When orthorhombic CsSmMgTe3 (space group Cmcm, No. 63) is calculated with r²SCAN+rVV10, the ΔE(VB1–VB2) is 0.00 eV.

When K2CuPu3O12 (space group C2/m) is calculated with r2SCAN meta-GGA, the magnitude of the Cu spin magnetic moment with spin-orbit coupling is 0.54 μ_B.

When tetragonal Ca2TiPd3As4 (space group P-4m2, No. 115) is calculated with r2SCAN meta-GGA, the abs(C_Q) for Ti is 9.77 MHz and the position of the highest-frequency peak in the titanium NQR spectrum is 2.09 MHz.

When Sc4O4S3 (space group Amm2) is calculated with r2SCAN meta-GGA, the ΔE(VB1–VB2) is 0.78 eV.

We ran r2SCAN meta-GGA on tetragonal Mn2Ni9Ge (space group P4/mmm, No. 123) and found that its mean Mn Bader volume is 10.1 Å³, its mean Ni Bader volume is 11.2 Å³ and its mean Ge Bader volume is 12.4 Å³.

When tetragonal LaIr2Sn2 (space group P4/nmm, No. 129) is calculated with r2SCAN meta-GGA, the small-sphere absorption in water over the 400–700 nm range is 18 μm²/μm³ and the small-sphere absorption in water over the 700–1350 nm range is 6.0 μm²/μm³.

We ran r2SCAN meta-GGA on cubic Y4Rh7P6 (space group Im-3m, No. 229) and found that its wavelength of the reflectance dip is 660 nm and its reflectance at the local minimum of the reflection spectrum is 46 %.

When triclinic Co3F8·2H2O (space group P-1, No. 2) is calculated with r²SCAN+U, the valence band effective density of states N_v at 300 K is 1.3e+21 per cm³, the separation of the two highest valence bands in the VBM spin channel is 0.00 eV and the absolute VBM↑–VBM↓ separation is 0.42 eV.

When BaMo(AsO4)2 (space group P-3) is calculated with HSE06 hybrid DFT, the calculated E_gap is 2.2 eV.

When triclinic NaCrHf2F11 (space group P-1, No. 2) is calculated with r²SCAN+U, the abs(C_Q) for Cr is 26.0 MHz, the position of the highest-frequency peak in the chromium NQR spectrum is 13.1 MHz, the principal EFG component V_zz at the Hf site is 18.7 ×10²¹ V/m², the electric field gradient asymmetry η at the hafnium nucleus is 0.30, the abs(C_Q) for Hf is 1520 MHz and the position of the highest-frequency peak in the hafnium NQR spectrum is 323 MHz.

We ran r2SCAN meta-GGA on GdHoCu2O4 (space group P-3m1) and found that its separation of the two highest valence bands in the VBM spin channel is 0.00 eV.

We ran r²SCAN+rVV10 on triclinic C14H15Cl2N3Zn (space group P-1, No. 2) and found that its calculated E_gap is 1.4 eV.

We ran r2SCAN meta-GGA on tetragonal Mg2Ni (space group I4/mcm, No. 140) and found that its absorptive part of the interband relative permittivity at 3 eV is 14 and its absorptive part of the interband relative permittivity at 5 eV is 2.9.

We ran r2SCAN meta-GGA on orthorhombic YSc2RhAl3Si2 (space group Amm2, No. 38) and found that its average interband contribution to Im(ε) in the 800–2500 nm range is 18.

When hexagonal V2AlB6 (space group P6/mmm, No. 191) is calculated with r2SCAN meta-GGA, the DOS(E_F) is 0.24 per eV per atom.

When monoclinic Cu2ZrSe2S (space group C2/m, No. 12) is calculated with HSE06 hybrid DFT, the calculated E_gap is 1.0 eV.

We ran r2SCAN meta-GGA on tetragonal La3Fe2Si2N3 (space group I4/mmm, No. 139) and found that its unscreened free-carrier plasma energy ħω_p is 2.60 eV, its minimum unscreened plasma energy over polarizations is 1.49 eV, its lowest-energy plasmon is 13.45 eV, its solar absorptance of an opaque sample is 63 %, its visible light transmittance of a 10 nm film is 43 % and its hyperbolic window width is 0.00 eV.

When rhombohedral Sc8As3Se4S (space group R-3m, No. 166) is calculated with r2SCAN meta-GGA, the real part of the dielectric function at 633 nm is 3.1 and the optical dielectric constant (imaginary part, 633 nm) is 4.0.

When monoclinic ZnAl2Cl8 (space group C2/m, No. 12) is calculated with r²SCAN+rVV10 shifted to the HSE06 gap, the threshold energy for direct absorption of 1 per micrometer is 6.04 eV, the calculated energy difference ΔE (absorption onset minus band gap) is 0.22 eV, the threshold energy for direct absorption of 10 per micrometer is 6.33 eV, the direct absorption coefficient at 589 nm is 0.00 per μm and the limiting efficiency of a 0.5-micrometre-thick solar cell based on the direct absorption spectrum is 0.0 %.

We ran r2SCAN meta-GGA on YMgAu (space group P-62m) and found that its ⟨q_Bader⟩(Y) is 1.66 e, its ⟨q_Bader⟩(Mg) is 1.39 e and its ⟨q_Bader⟩(Au) is -3.04 e.

When tetragonal AgMnOSe (space group P4/nmm, No. 129) is calculated with r2SCAN meta-GGA (remark: metallic, and in good metals electrons carry most of the heat), the B/G is 3.44, the longitudinal sound velocity v_L is 4.27 km s⁻¹, the sound velocity v_T (shear mode) is 1.96 km s⁻¹, the v_m is 2.20 km s⁻¹, the Debye temperature θ_D is 246 K and the minimum lattice thermal conductivity is 0.64 W m⁻¹ K⁻¹.

When rhombohedral AgPdSe2 (space group R3m, No. 160) is calculated with r2SCAN meta-GGA, the formation energy per atom is -0.2 eV atom⁻¹.

When tetragonal Er2Ni2In (space group P4/mbm, No. 127) is calculated with r2SCAN meta-GGA, the absorptive part of the interband relative permittivity at 0.5 eV is 76, the absorptive part of the interband relative permittivity at 0.75 eV is 60, the absorptive part of the interband relative permittivity at 1 eV is 34, the absorptive part of the interband relative permittivity at 1.25 eV is 32, the absorptive part of the interband relative permittivity at 1.5 eV is 24 and the absorptive part of the interband relative permittivity at 2 eV is 18.

When Na(BF4)2 (space group C2/m) is calculated with r²SCAN+rVV10, the calculated E_g^dir is 1.15 eV.

When orthorhombic Ru6ZnAl5 (space group Immm, No. 71) is calculated with r2SCAN meta-GGA, the principal EFG component V_zz at the Zn site is 0.34 ×10²¹ V/m², the electric field gradient asymmetry η at the zinc nucleus is 0.18, the abs(C_Q) for Zn is 0.992 MHz and the position of the highest-frequency peak in the zinc NQR spectrum is 0.296 MHz.

When triclinic C11H15NO7S2V (space group P-1, No. 2) is calculated with r²SCAN+rVV10, the calculated E_g^dir is 1.71 eV.

We ran r2SCAN meta-GGA on orthorhombic La3Zn3Al2 (space group Cmcm, No. 63) and found that its shortest Zn–Al bond length is 2.61 Å and its shortest La–Zn bond length is 3.16 Å.

When orthorhombic LiFeGeO4 (space group Imma, No. 74) is calculated with r²SCAN+U, the electron effective mass along b is 1.0 m₀, the electron effective mass along [100] is 21 m₀ and the electron effective mass along the c axis is 29 m₀.

We ran GW (G0W0 from r²SCAN) on SnGeSi2 (space group I-42d) and found that its calculated E_g^dir is 1.32 eV, its quasi-particle pole strength at the valence band top is 0.77, its CBM quasiparticle weight Z is 0.78, its calculated E_gap with SO coupling is 1.08 eV and its calculated lowest direct bandgap including spin-orbit interaction is 1.25 eV.

We ran r2SCAN meta-GGA on hexagonal CaYPd4In2 (space group P-6m2, No. 187) and found that its ρλ figure of merit along the worst transport axis is 21.5 ×10⁻¹⁶ Ω m².

We ran r²SCAN+rVV10 shifted to the HSE06 gap on trigonal CdInPuCl6 (space group P-31c, No. 163) and found that its refractive index extrapolated to infinite wavelength is 1.79, its high-frequency dielectric constant is 3.21, its RI at 589 nm is 1.83, its static electronic birefringence is 0.023, its Δn at 589 nm is 0.024 and its V-number is 30.

When orthorhombic Cu2P3O9 (space group Cmcm, No. 63) is calculated with r2SCAN meta-GGA, the formation energy per atom is -1.8 eV atom⁻¹.